{"compound": "Fr2CrBr4", "space_group": "I4/mmm", "method": "r2SCAN+U+rVV10", "interband ε2 (3 eV)": 0.14, "interband ε2 (5 eV)": 0.87}
{"compound": "ScMgAu4Al2", "space_group": "R-3m", "method": "r2SCAN", "interband ε2 (0.5 eV)": 93, "interband ε2 (0.75 eV)": 50, "interband ε2 (1 eV)": 34, "interband ε2 (1.25 eV)": 34, "interband ε2 (1.5 eV)": 26, "interband ε2 (2 eV)": 15}
{"compound": "RhCeNaH6", "space_group": "F-43m, cubic", "method": "r2SCAN", "interband ε2 (3 eV)": 2.1, "interband ε2 (5 eV)": 7.0}
{"compound": "Pt5Pd5Zr2", "space_group": "C2/m, monoclinic", "method": "r2SCAN", "interband ε2 (3 eV)": 19, "interband ε2 (5 eV)": 8.2}
{"compound": "Bi2AuPtSr", "space_group": "P2_1/m, monoclinic", "method": "r2SCAN+rVV10", "interband ε2 (0.5 eV)": 65, "interband ε2 (0.75 eV)": 42, "interband ε2 (1 eV)": 30, "interband ε2 (1.25 eV)": 22, "interband ε2 (1.5 eV)": 20, "interband ε2 (2 eV)": 15}
{"compound": "Bi3Sr", "space_group": "Pm-3m, cubic", "method": "r2SCAN+rVV10", "interband ε2 (0.5 eV)": 70, "interband ε2 (0.75 eV)": 57, "interband ε2 (1 eV)": 44, "interband ε2 (1.25 eV)": 36, "interband ε2 (1.5 eV)": 33, "interband ε2 (2 eV)": 16}
{"compound": "Co3Ti2Ge2", "space_group": "R3m, rhombohedral", "method": "r2SCAN", "interband ε2 (3 eV)": 23, "interband ε2 (5 eV)": 10}
{"compound": "Ru2W", "space_group": "C2/m, monoclinic", "method": "r2SCAN", "interband ε2 (3 eV)": 29, "interband ε2 (5 eV)": 15}